Crystal & Symmetry & System & Functional & Result \\
\hline
Ti4MoC5 & R-3m & B substituting for C (site 1 of 3), 1 in 20 & BEEF-vdW & density of states N(E) averaged over approximately EF ± 0.4 eV 0.280 states/eV per atom \\
wolframite-type gallium orthotantalate (001) surface & P2/c & t_film = 12.4 Å & LDA & EA 4.2 eV \\
AsSeCl & P63mc & sheet, 3 layers & rVV10 & energy of cleavage 0.5 J/m2 \\
Ag5BiTe6 & C2/m & - & r²SCAN & density of states N(E) averaged over approximately EF ± 0.4 eV 0.530 states/eV per atom \\
SrCa2ZnN & Pmmm & K substituting for Sr, 1 in 6 & r²SCAN & energy of substitution 1.5 eV \\
RuPtO4 & I41md & V_Pt (q = 0) center, 24-atom cell, μi = μi(pure element) & r²SCAN & energy of formation 3.3 eV \\
RhAuCu14 & Amm2 & - & SG4 & density of states N(E) averaged over approximately EF ± 0.4 eV 0.395 states/eV per atom \\
Ba5SrS4O2 & C2/m & - & r2SCAN+D3(BJ)-ATM & volume 28 Å³ per atom \\